Computed values

| Crystal | Space group | Method | Result |
|---|---|---|---|
| NpPbLiBr6 | #163 | r2SCAN+rVV10 | volume magnetization μ0M 0.16 T |
| Eu2Ba3Si2N6 | #15 | r²SCAN | volume magnetization μ0M 0.70 T |
| C11H12CuMoN2O9P2 | P-1 | r2SCAN+rVV10 | volume magnetization μ0M 0.031 T |
| ZrMn2Na3Te6 | #12 | r2SCAN+rVV10 | volume magnetization μ0M 0.32 T; spin polarisation P(EF) 99 % |
| SnZrS2 | #194 | r²SCAN | volume magnetization μ0M 0.085 T; spin polarisation P(EF) 53 % |
| Al2Zr2Sc | #127 | r²SCAN | volume magnetization μ0M 0.069 T; spin polarisation P(EF) 11 % |
| Co3Si | Pmmn | r²SCAN | volume magnetization μ0M 1.11 T; spin polarisation P(EF) -67 % |
| RbNiS2O6 | #148 | r2SCAN+U | volume magnetization μ0M 0.078 T; spin polarisation P(EF) 100 % |
| Al4Ir2Co | #166 | r²SCAN | volume magnetization μ0M 0.11 T; spin polarisation P(EF) -42 % |
| (NH4)2Mn3(P2O7)2·2H2O | P21/c | r2SCAN+U+rVV10 | volume magnetization μ0M 0.16 T |
| Ni8P | #139 | r²SCAN | volume magnetization μ0M 0.50 T; spin polarisation P(EF) -48 % |
| Co4Ga | P-1 | r²SCAN | volume magnetization μ0M 1.38 T; spin polarisation P(EF) -57 % |
| Mn4CoRu | Cmmm | r²SCAN | volume magnetization μ0M 0.13 T; spin polarisation P(EF) -16 % |
| Sn3MoF9 | Cc | r2SCAN+U | volume magnetization μ0M 0.14 T |
| EuAg2Zn3 | P6/mmm | r²SCAN | volume magnetization μ0M 0.74 T; spin polarisation P(EF) 34 % |
| RhFe4Nb | #216 | r²SCAN | volume magnetization μ0M 1.47 T; spin polarisation P(EF) -61 % |